Computed values

With r2SCAN meta-GGA, we obtain for a silicon antisite on the hafnium site (Si_Hf) in hafnon (HfSiO₄) (spin-polarized, total moment 0 μB at charge state 0 and 1 μB at charge state -1) a mass-weighted displacement ΔQ between the charge states (0/-1) of 5.98 amu^½ Å and a largest displacement of an atom between the charge states (0/-1) of 0.55 Å.
Calculations on the aqueous equilibrium [As(C2H4NO2)(OH)2] + C2H5NO2 ⇌ [As(C2H4NO2)2(OH)] + H2O (ligand, in any protonation state: glycinate) with PBE0-D3(BJ)/SMD//B3LYP-D4 with 12 explicit outer waters (remark: not checked against measurements, and ωB97M-V/SMD's mean absolute error on binding constants is 2.5 log units; a species may have a lower form) yield a log10 of the equilibrium constant at 25 °C of -6.6.